Calculated properties

[r2SCAN] rhombohedral Li3N [#166]: ΔH_f = -0.3 eV/atom; vs measured: Li3N (P6/mmm): formation enthalpy -164.56 kJ/mol (298 K)